When monoclinic Al$_2$GeBr$_8$ in #12 is calculated with r²SCAN+rVV10, the modulus of the germanium nuclear quadrupole coupling e²Qq/h is 8.08 MHz and the position of the highest-frequency peak in the germanium NQR spectrum is 1.29 MHz.
When hexagonal Sc-Ti-Al compound Sc$_5$TiAl$_3$ in #193 is calculated with r2SCAN, the modulus of the aluminum nuclear quadrupole coupling e²Qq/h is 3.20 MHz and the position of the highest-frequency peak in the aluminum NQR spectrum is 0.892 MHz.
When orthorhombic Mg-Pd-Sn compound Mg$_2$PdSn in #59 is calculated with r2SCAN, the modulus of the palladium nuclear quadrupole coupling e²Qq/h is 5.91 MHz, the position of the highest-frequency peak in the palladium NQR spectrum is 1.77 MHz, the tin electric field gradient (V$_{zz}$) is 5.29 ×10²¹ V/m² and the η of the EFG at Sn is 0.32.
We ran r2SCAN on MnCuAu6 in C2/m and found that its modulus of the copper nuclear quadrupole coupling e²Qq/h is 2.17 MHz and its position of the highest-frequency peak in the copper NQR spectrum is 1.10 MHz.
We ran r2SCAN on orthorhombic Nb-Mn-Al compound NbMnAl in #74 and found that its modulus of the manganese nuclear quadrupole coupling e²Qq/h is 12.3 MHz, its position of the highest-frequency peak in the manganese NQR spectrum is 3.65 MHz, its aluminum electric field gradient (V$_{zz}$) is -1.24 ×10²¹ V/m², its η of the EFG at Al is 0.86, its modulus of the aluminum nuclear quadrupole coupling e²Qq/h is 4.40 MHz and its position of the highest-frequency peak in the aluminum NQR spectrum is 1.19 MHz.
We ran r2SCAN on monoclinic Ni-Cu-Al compound Ni$_2$CuAl$_2$ in #15 and found that its modulus of the copper nuclear quadrupole coupling e²Qq/h is 20.8 MHz, its position of the highest-frequency peak in the copper NQR spectrum is 10.4 MHz, its aluminum electric field gradient (V$_{zz}$) is 0.99 ×10²¹ V/m², its η of the EFG at Al is 0.34, its modulus of the aluminum nuclear quadrupole coupling e²Qq/h is 3.51 MHz and its position of the highest-frequency peak in the aluminum NQR spectrum is 1.03 MHz.
When monoclinic ordered MgIn$_{0.5}$Al$_{0.5}$F$_4$ in #12 is calculated with r2SCAN, the modulus of the indium nuclear quadrupole coupling e²Qq/h is 98.5 MHz, the position of the highest-frequency peak in the indium NQR spectrum is 16.4 MHz, the aluminum electric field gradient (V$_{zz}$) is -1.51 ×10²¹ V/m², the η of the EFG at Al is 0.29, the modulus of the aluminum nuclear quadrupole coupling e²Qq/h is 5.36 MHz and the position of the highest-frequency peak in the aluminum NQR spectrum is 1.58 MHz.
We ran r2SCAN on Ni2RuInB in P4/mmm and found that its modulus of the ruthenium nuclear quadrupole coupling e²Qq/h is 94.8 MHz, its position of the highest-frequency peak in the ruthenium NQR spectrum is 28.4 MHz, its indium electric field gradient (V$_{zz}$) is 8.91 ×10²¹ V/m², its η of the EFG at In is 0.00, its modulus of the indium nuclear quadrupole coupling e²Qq/h is 166 MHz and its position of the highest-frequency peak in the indium NQR spectrum is 27.7 MHz.